First-principles data

formula	space group	system	method	calculated lowest direct band-gap energy E$_{dir}$ [eV]
ScAuO2	R-3m	+3% biaxial strain in the (0001) plane	MN12-SX	3.212